{"formula": "ScAuAl", "sg": "P63mc", "xc": "r2SCAN", "computed VBM–CBM gap [eV]": 0.00}